DFT results

PBEsol+D3(BJ) predicts that Cu4SSe (Amm2, orthorhombic) has a calculated direct band gap of 0.358 eV.

DFT (r2SCAN) gives CdPbSSe (Pmm2, orthorhombic) a calculated direct band gap of 1.636 eV.